DFT results

rhombohedral HgSrO₂ (R-3m, No. 166) was studied in r2SCAN+rVV10, where its electron effective mass equals 0.61 m₀.

Within G0W0 with spin-orbit coupling, tetragonal CsI₂F (P4/mmm, No. 123) is found to have a calculated band gap E_g of 3.09 eV.

trigonal Ge₂SeCl₂ (P-3m1, No. 164) was studied in r2SCAN+D4, where its heat of formation equals -0.55 eV atom⁻¹.

trigonal Zn₂SrP₂ (P-3m1, No. 164) was studied in DFT-r2SCAN, where its electron effective mass for density of states calculations equals 1.24 m₀, its electron effective mass in the lightest direction equals 0.25 m₀, its maximum directional electron effective mass equals 1.46 m₀, its vertical energy gap from the conduction band edge to the next band up equals 2.19 eV, its DOS effective mass m_d* for holes equals 0.74 m₀ and its lowest hole effective mass in any crystal direction equals 0.30 m₀.

hexagonal BeNbSi (P6₃/mmc, No. 194) was studied in DFT-PBEsol, where its PBEsol (∂P/∂T)_V at 300 K equals 4.10 MPa/K.

Li2In3 (P4/mmm) (species: O2) was studied in DFT-r2SCAN, where its energy released on O₂ uptake equals 8.75 eV per molecule and its first-step gravimetric O₂ capacity equals 3.9 %.

Within the learned potential PET-MAD, at its own relaxed structure and not DFT's, tetragonal Cd₄Mg₂Ba (I4/mmm, No. 139) is found to have a volume V after geometry optimisation with a machine-learned force field of 25.05 A^3/atom, a formation energy ΔE_f with structures relaxed and evaluated by a machine-learned interatomic potential of -0.255 eV atom⁻¹ and a formation energy with respect to competing phases, with relaxations and energies from the same ML interatomic potential of 6 meV atom⁻¹.

Within DFT-HSE06, orthorhombic MgHF (Cmmm, No. 65) is found to have a volume of 10.6 A^3/atom.